Computed values

| crystal | space group | system | theory | remark | result |
|---|---|---|---|---|---|
| rhombohedral ordered HgTe0.5S0.5 | R-3m, #166 | - | DFT-LDA | - | volume 23.0 Å³/atom |
| trigonal ordered Cd0.5Zn0.5S0.75Se0.25 | P3m1, #156 | - | MACE-MPA-0 (machine-learned potential) | - | shear modulus (Hill average) 18.75 GPa; Young's modulus (Hill average) 50.35 GPa; elastic constant C11 78.73 GPa; elastic constant C12 40.78 GPa; elastic constant C13 34.78 GPa; elastic constant C33 104.3 GPa |
| orthorhombic Lu1 Na1 O6 Ti2 | Amm2, #38 | at 5 GPa | AM05 | - | hole mass (harmonic mean over directions) 1.436 m_e |
| tetragonal Ce3 O8 Sn1 | P4/mmm, #123 | - | DFT (PBE) | doubtful | hole mass (harmonic mean over directions) 1.977 m_e |